First-principles data

compound; symmetry; theory; computed electronic band gap [eV]
CuGa2AsTe2; I-4m2; hybrid DFT (HSE06); 0.85
La6MoO12; R-3; r²SCAN+rVV10; 2.74